Simulation summary

With r2SCAN, we obtain for Hg1 Mg3 Se1 Te3 (R3m, No. 160) a volume of 32 Å^3/atom. With r2SCAN, we obtain for RbPN2 (Fd-3m) (remark: doubtful) a directionally averaged hole effective mass (harmonic mean) of 0.704 mₑ. Calculations on B2 Mo1 Re1 (Amm2, No. 38) with r2SCAN yield a minimum optical phonon frequency ω_min at the Γ point (imaginary modes negative) of 150.3 cm⁻¹. With WC, we obtain for Be1 Mg1 P4 Sn2 (I4̄, No. 82) (remark: doubtful: it includes the strain energy of another functional's geometry) an enthalpy of formation of -0.3 eV atom⁻¹.